When a Si vacancy near the interface of Si3N4 on Si(001) (1.2 Å into the Si from interface 1) is calculated with TASK (remark: one site in one model; includes a wider rearrangement of the stack; the carrier is trapped on other atoms nearby; the same calculation in HSE06 missed its lab check), the transition level above valence band of Si (-1/-2) is 0.89 eV.
We ran r2SCAN on a Si vacancy near the Si₂N₂O/Si(001) interface (5.2 Å into the Si from interface 1, Si coordination 4) (remark: one site in one model; one charge is only metastable; the same calculation in HSE06 missed its lab check) and found that its transition level above valence band of Si (+2/0) is -0.34 eV.
When oxygen vacancy (V_O) in the vicinity of the SiO₂/Si(111) interface (a-SiO₂ side, 4.5 Å from interface 1, site with 2 Si nearest neighbors) is calculated with HISS (remark: one site in one model; one charge is only metastable; the same calculation in HSE06 missed its lab check), the transition level above valence band of Si (+2/+1) is -0.45 eV, the transition level above valence band of Si (+2/0) is -1.04 eV and the transition level above valence band of Si (+1/0) is -1.63 eV.
We ran HISS on the V_O + 2F defect close to the Si₄O₅N₂/Si(001) interface (0.6 Å from interface 2 on the Si side) (remark: one site in one model; a nearby site is lower; a lower state of another sort isn't counted; the same calculation in HSE06 missed its lab check) and found that its transition level above valence band of Si (+2/0) is 0.00 eV.
We ran HSE06 on an O vacancy near the interface of Hf₀.₅Zr₀.₅O₂/SiO₂ on the (001) surface of Si (1.0 Å inside the a-SiO₂ layer, measured from interface 4 at the lower Si (001) face, site with 2 Si neighbours) (remark: one site in one model; a metastable level; not converged with the cell's size; this method missed its lab check) and found that its transition level above valence band of Si (+2/+1) is 0.66 eV, its transition level below conduction band of Si (+2/+1) is 0.46 eV, its transition level above valence band of amorphous Hf0.5Zr0.5O2 (+2/+1) is 3.95 eV, its transition level below conduction band of amorphous Hf0.5Zr0.5O2 (+2/+1) is 1.36 eV, its transition level above valence band of amorphous SiO2 (+2/+1) is 4.45 eV and its transition level below conduction band of amorphous SiO2 (+2/+1) is 3.02 eV.
When a Si vacancy near the interface of HfO2 on Si(001) (3.0 Å into the Si from interface 2, the lower (001) face of Si against HfO2, at a site bonded to 4 Si) is calculated with TASK (remark: one site in one model; a broken-symmetry spin state; the same calculation in HSE06 missed its lab check), the transition level above valence band of Si (0/-1) is 0.55 eV.
We ran HISS on a Si vacancy near the interface of a HfO₂/SiO₂ stack on Si(001) (on the Si side, 7.2 Å from interface 1 (SiO₂ on the top (001) face of Si), site with 4 Si nearest neighbors) (remark: one site in one model; the defect moves or rebonds away from this site; the same calculation in HSE06 missed its lab check) and found that its transition level above valence band of Si (-1/-2) is 1.35 eV.